First-principles data

We ran MACE-MPA-0 (machine-learned potential) on CaZnO2 [Pmmn] and found that its enthalpy of formation is -2.24 eV atom⁻¹.
When NaIrS2 [No. 164] is calculated with DFT-PBEsol, the Debye temperature (elastic) is 316.1 K.